HSE03 run on ScNbP2Br2 (Pm) finished: theoretical minimum direct band gap = 1.306 eV
PBEsol+D3 run on Al1 Sb1(110), 6.6 Å thick (remark: doubtful: it includes the strain energy of another functional's geometry) finished: γ_surf = 0.8 J/m2
EAM (force field) run on Ag(001), 10.1 Å thick finished: γ_surf = 1.0 J/m2 [measured: Ag (Fm-3m): mean surface energy = 1.1 J/m² (solid-vapour, at the melting point)]
GGA-PBE run on ordered Sn0.5Si0.5O2 (#65) finished: theoretical minimum direct band gap = 1.839 eV